First-principles data

CuGeO3, sheet | r2SCAN meta-GGA | ionization energy: 6.90 eV
intermetallic TiRuAgAl [I-4m2], (100) face, d_slab = 3.7 Å | r2SCAN meta-GGA (remark: doubtful) | density of states within about 0.2 eV of the Fermi level: 0.462 states/eV per atom
Sc2In3GaN6 (scandium indium gallium nitride) [C2/m], neutral missing In atom (site 2 of 2), vs. pure elements, 36 atoms/cell | DFT (PBEsol) (remark: doubtful) | formation energy: 3.84 eV
Ba2AuO2Br [R-3m], (11-20) surface, 6.4 Å film | HSE06 hybrid DFT | ionization energy: 4.34 eV
Zr2SSeTe2 [Pm] | r2SCAN+D3(BJ) | density of states within about 0.2 eV of the Fermi level: 0.108 states/eV per atom
Cd2P3I [C2/c], (010) face, d_slab = 13.9 Å | HSEsol (remark: doubtful: it includes the strain energy of another functional's geometry) | surface energy: 0.84 J/m2
intermetallic MnFe9CoPt [P4mm], neutral missing Fe atom (site 3 of 6), supercell of 24 atoms | r2SCAN+rVV10 | density of states within about 0.4 eV of the Fermi level: 0.605 states/eV per atom | spin polarisation near the Fermi level: -55.96 % | net spin moment of the cell: 59.42 μB | largest spin moment on one atom: 3.623 μB
NaCrSe2 [P-3m1], neutral Se vacancy, 36-atom cell | DFT (PBEsol) | net spin moment of the cell: 29 μB | largest spin moment on one atom: 3.251 μB
Zr8C4O [P-4m2], neutral O self-interstitial, supercell of 26 atoms | DFT (PBEsol) | density of states within about 0.4 eV of the Fermi level: 0.500 states/eV per atom
intermetallic Co3Pt4Ni [I4/mmm], (100) face, d_slab = 7.5 Å | HSE06 hybrid DFT | work function: 4.69 eV
LaTiGe [P4/nmm], (100) surface, 10.3 Å film | HSE06 hybrid DFT (remark: doubtful) | work function: 3.08 eV
Ba2PI [R-3m] | HSE12 | computed widest gap near the Fermi level: 2.298 eV | computed gap between filled and empty levels: 2.298 eV